DFT results

Within ωB97M-V//ωB97X-D3(BJ), gaseous ZnMe2(SMe2) (name: (dimethyl sulfide)dimethylzinc) (remark: not checked against measurements) is found to have a vertical ionization energy of 8.73 eV and an adiabatic ionization energy of 7.75 eV.

Within r2SCAN meta-GGA, Ag on Al's site in InAl3P4 (P-43m) (an ordered alloy) (remark: the spin is unsure) is found to have a unpaired electrons (charge +1) of 1, a unpaired electrons (charge -1) of 1, a unpaired electrons (charge -2) of 0.0 and a local moment on the Ag atom (charge +1, in its PAW sphere) of 0.10 μB.